{"formula": "In3Na2Br5", "sg": "C2/m", "xc": "r2SCANh+SOC", "computed VBM–CBM gap [eV]": 2.6}
{"formula": "MoAs", "sg": "P-6m2", "xc": "r2SCAN meta-GGA", "unit-cell parameter a [angstrom]": 3.349, "length of lattice vector c [angstrom]": 3.324, "density [g/cm^3]": 8.788, "nearest-neighbor distance averaged over all atoms [angstrom]": 2.550, "average distance from As to its 6 nearest neighbors [angstrom]": 2.550}